Calculations on the pre-reactive complex in the gas-phase insertion reaction of Al(CH3)2Cl with SiCl2 to give Al(SiCl3)(CH3)2 (singlet spin state) with ωB97X-D3(BJ) yield an Al-Cl internuclear distance for the bond broken in going from reactants to products of 2.31 angstrom, a bond order (Mayer) of the Al–Cl bond broken on going from reactants to products of 0.60, an Al–Si separation for the bond created by the reaction of 3.29 angstrom, an Al–Si Mayer BO (bond made in the reaction) of 0.02, a Si–Cl separation for the bond created by the reaction of 2.33 angstrom and a Si–Cl Mayer BO (bond made in the reaction) of 0.68.
Calculations on an intermediate formed when HfCl4 undergoes gas-phase ligand exchange with AlI3 to yield HfCl3I and AlClI2 (S = 0, new bonds formed and old bonds not yet broken) with ωB97X-D3(BJ) yield an Al–Cl separation for the bond created by the reaction of 2.22 angstrom and an Al–Cl Mayer BO (bond made in the reaction) of 0.77.